Computed values

GGA-PBEsol run on GaBi [P63/mmc] (remark: doubtful) finished: energy relative to the CsCl-type phase = 8.04 meV per atom
MEAM (force field) run on rhombohedral FePt [R-3m] finished: energy relative to the CsCl-type phase = -94.38 meV per atom
PET-OMat-S (machine-learned potential) run on B33 CuZr finished: energy relative to the CsCl-type phase = -22.55 meV per atom
r²SCAN run on hexagonal NaBr [P6_3/mmc], P-62m before relaxation finished: energy relative to the CsCl-type phase = -94.67 meV per atom
GGA-PBEsol run on tetragonal NiTi [P4/mmm] (remark: doubtful: it includes the strain energy of another functional's geometry) finished: energy relative to the CsCl-type phase = 12.98 meV per atom
GGA-PBEsol run on L10 CoPt (remark: doubtful: it includes the strain energy of another functional's geometry) finished: energy relative to the CsCl-type phase = -194.8 meV per atom
EAM (force field) run on rhombohedral FeNi [R-3m] finished: energy relative to the CsCl-type phase = 109.4 meV per atom
LDA run on TlI [Fm-3m] finished: energy relative to the CsCl-type phase = -5.20 meV per atom
r²SCAN run on rhombohedral NiZn [R-3m], CuPt-type before relaxation (remark: doubtful: it includes the strain energy of another functional's geometry) finished: energy relative to the CsCl-type phase = 118.1 meV per atom
r²SCAN run on orthorhombic CoFe [Cmmm] (remark: doubtful: it includes the strain energy of another functional's geometry) finished: energy relative to the CsCl-type phase = 94.53 meV per atom
r²SCAN run on hexagonal TiZn [P-6m2] (remark: doubtful: it includes the strain energy of another functional's geometry) finished: energy relative to the CsCl-type phase = 230.3 meV per atom
GGA-PBEsol run on rhombohedral TlBi [R-3m] (remark: doubtful) finished: energy relative to the CsCl-type phase = -44.86 meV per atom